Simulation summary

When 90° Shockley partial dislocation with an Ni interstitial in Si in Fd3̄m (Burgers vector 1/6⟨112⟩, line along ⟨110⟩, glide plane (111), core structure: glide set, with the double-period reconstruction, one defect per 15.4 Å of line) is calculated with DFT (r2SCAN) (remark: this method missed its lab check), the binding energy to the dislocation (positive if they attract, Fermi level 0.07 eV above the valence band) is 0.63 eV and the binding energy to the dislocation (positive if they attract, Fermi level 0.59 eV above the valence band) is 0.63 eV.